Simulation summary

Q: What does PBEsol give for the (100) surface of Fe3Al [I4/mmm] (4.0 Å film)?
A: The density of states N(E) averaged over approximately E_F ± 0.2 eV is 0.840 states/eV per atom, the spin polarisation of the electronic states near the Fermi level is -25.75 % and the maximum spin magnetic moment on a single atom is 2.400 μB.